orthorhombic MoRe<sub>2</sub>As<sub>7</sub> (Fmm2, #42)
functional: r2SCAN+rVV10
shear modulus μ: 119 GPa
modulus of elasticity in tension: 291 GPa

orthorhombic Hf<sub>3</sub>Ir<sub>2</sub>CuInSb<sub>2</sub> (Imm2, #44)
functional: r2SCAN meta-GGA
V/N: 20.6 Å³/atom

monoclinic Lu<sub>4</sub>Ta<sub>12</sub>O<sub>35</sub>Se (Cm, #8)
functional: r2SCAN meta-GGA
E<sub>f</sub>: -3.19 eV per atom

anhydrite (calcium sulfate)
functional: r2SCAN meta-GGA
STH binding energy: 0.80 eV
self-trapped hole level depth: 2.23 eV

orthorhombic YThCo<sub>10</sub> (Cmmm, #65), without spin polarization
functional: r2SCAN meta-GGA
E<sub>f</sub>: 0.23 eV per atom

GaTaF6 (P1)
functional: HSE06 hybrid DFT
calculated lowest direct bandgap: 5.37 eV

tetragonal YCu<sub>4</sub>Al<sub>8</sub> (I4/mmm, #139)
functional: r2SCAN meta-GGA
E<sub>f</sub>: -0.34 eV per atom

Pb8Cr7OsO32 (P1)
functional: r2SCAN meta-GGA
bulk modulus K: 42 GPa